With r2SCAN+U, we obtain for triclinic V3LiO6 (No. 1) a crystallographic density D_x of 4.33 g/cm^3 and an energy relative to competing phases of 32 meV per atom. Calculations on triclinic VHgAg3O4 (No. 1) with DFT-r2SCAN yield a crystallographic density D_x of 7.67 g/cm^3, an energy relative to competing phases of -42 meV per atom and a cohesive energy of 3.97 eV/atom. With DFT-r2SCAN, we obtain for orthorhombic AlCoGe (No. 62) a crystallographic density D_x of 6.22 g/cm^3, an energy relative to competing phases of 133 meV per atom, a cohesive energy of 4.29 eV/atom and an electronic density of states at the Fermi level N(E_F) of 0.28 per eV per atom. With DFT-r2SCAN, we obtain for monoclinic Mo2FeCoN4 (No. 11) a crystallographic density D_x of 7.80 g/cm^3, an energy relative to competing phases of 6 meV per atom, a cohesive energy of 5.35 eV/atom and an electronic density of states at the Fermi level N(E_F) of 0.10 per eV per atom. Calculations on triclinic SnSc2CaO6 (No. 2) with DFT-PBE yield a crystallographic density D_x of 4.35 g/cm^3, an energy relative to competing phases of 31 meV per atom and a cohesive energy of 6.07 eV/atom. Calculations on Li3TlSnSe4 (P2) with DFT-r2SCAN yield a crystallographic density D_x of 4.22 g/cm^3, an energy relative to competing phases of 46 meV per atom and a cohesive energy of 3.16 eV/atom. Calculations on hexagonal Co3FeY2 (No. 194) with DFT-PBEsol yield a crystallographic density D_x of 7.64 g/cm^3 and an electronic density of states at the Fermi level N(E_F) of 1.28 per eV per atom. With r2SCAN+U, we obtain for spinel Ga2MnO4 a crystallographic density D_x of 5.68 g/cm^3. Calculations on rhombohedral Ge3Sb4O12 (No. 146) with DFT-PBE yield a crystallographic density D_x of 2.64 g/cm^3, an energy relative to competing phases of 66 meV per atom and a cohesive energy of 4.52 eV/atom. Calculations on Na2FeO3 (C2/m) with DFT-r2SCAN yield a crystallographic density D_x of 3.85 g/cm^3 and a cohesive energy of 4.23 eV/atom. Calculations on tetragonal Mn4NaO8 (No. 87) with r2SCAN+U yield a crystallographic density D_x of 4.43 g/cm^3, an energy relative to competing phases of 20 meV per atom and an electronic density of states at the Fermi level N(E_F) of 0.36 per eV per atom. With DFT-r2SCAN, we obtain for rhombohedral Ba2TlSbO6 (No. 148) a crystallographic density D_x of 7.74 g/cm^3, an energy relative to competing phases of -46 meV per atom and a cohesive energy of 4.69 eV/atom. With DFT-r2SCAN, we obtain for TaCoSb (F-43m) a crystallographic density D_x of 11.54 g/cm^3, a cohesive energy of 5.16 eV/atom and an electronic density of states at the Fermi level N(E_F) of 0.95 per eV per atom. Calculations on orthorhombic FeMnRbSe3 (No. 40) with r2SCAN+rVV10 yield a crystallographic density D_x of 4.46 g/cm^3, an energy relative to competing phases of 57 meV per atom and a cohesive energy of 3.76 eV/atom. Calculations on LaH(CN2) (P21/m) with r2SCAN+rVV10 yield a crystallographic density D_x of 4.62 g/cm^3, an energy relative to competing phases of -16 meV per atom and a cohesive energy of 5.69 eV/atom. Calculations on S2O6I4Cl4 (P-1) with r2SCAN+D4 yield a crystallographic density D_x of 3.17 g/cm^3 and an energy relative to competing phases of 65 meV per atom. Calculations on hexagonal Hg2La (No. 191) (without spin polarization) with DFT-r2SCAN yield a crystallographic density D_x of 11.26 g/cm^3, a cohesive energy of 2.20 eV/atom and an electronic density of states at the Fermi level N(E_F) of 0.78 per eV per atom. With DFT-r2SCAN, we obtain for monoclinic HfO2 a crystallographic density D_x of 10.14 g/cm^3, an energy relative to competing phases of -394 meV per atom and a cohesive energy of 7.85 eV/atom. Measurements on HfO2 (P21/c) find a density of 10.108 g/cm³ (monoclinic, baddeleyite type, 298 K, X-ray density) and a cohesive energy of 7.81 eV per atom (monoclinic, atomization enthalpy at 298 K, thermochemical cycle). Calculations on GdOs4B4 (P42/n) with DFT-r2SCAN yield a crystallographic density D_x of 14.07 g/cm^3, an energy relative to competing phases of -20 meV per atom, a cohesive energy of 7.23 eV/atom and an electronic density of states at the Fermi level N(E_F) of 0.57 per eV per atom. Calculations on monoclinic Au2Li2Si (No. 12) with DFT-r2SCAN yield a crystallographic density D_x of 9.34 g/cm^3, an energy relative to competing phases of 29 meV per atom, a cohesive energy of 3.37 eV/atom and an electronic density of states at the Fermi level N(E_F) of 0.23 per eV per atom. With DFT-r2SCAN, we obtain for trigonal Pd3CaP2 (No. 164) a crystallographic density D_x of 6.81 g/cm^3, an energy relative to competing phases of 153 meV per atom, a cohesive energy of 4.24 eV/atom and an electronic density of states at the Fermi level N(E_F) of 0.44 per eV per atom. With r2SCAN+rVV10, we obtain for triclinic SbClF8 (No. 2) a crystallographic density D_x of 3.67 g/cm^3, an energy relative to competing phases of -46 meV per atom and a cohesive energy of 2.93 eV/atom. In the lab, it shows a density of 3.28 g/cm³ (single crystal, X-ray density, X-ray diffraction). Calculations on tetragonal Ta4SiH5 (No. 129) with DFT-r2SCAN yield a crystallographic density D_x of 12.89 g/cm^3, an energy relative to competing phases of 132 meV per atom, a cohesive energy of 4.98 eV/atom and an electronic density of states at the Fermi level N(E_F) of 0.25 per eV per atom. With r2SCAN+U, we obtain for FeBO3 (Pnma) a crystallographic density D_x of 4.10 g/cm^3 and an energy relative to competing phases of 38 meV per atom. Experimentally, FeBO3 (trigonal, R-3c) has a density of 4.28 g/cm³ (298 K, X-ray density).